W3Ru3AlSi2 [P-62m] by DFT-PBE => total DOS at the Fermi energy 0.700 states/eV per atom